With LC-ωPBE, we obtain for a Si dangling bond (backed by three Si, a centre of the Pb family) near the interface of Si₀.₇₅Ge₀.₂₅(110)/SiO₂ interface with Si₀.₇₅Ge₀.₂₅ pseudomorphically strained to Si (0.9 Å into the Si0.75Ge0.25 from interface 1, total charge 0, reaction: Si• + H2S → Si-SH + H) (remark: one path at one site in one model; the bonds that change differ from those named; the released atom ends up bonded, not free; the products have a lower arrangement; not checked against measurements) a formation energy of the final state from the neutral dangling bond and gas-phase H₂S of 0.64 eV.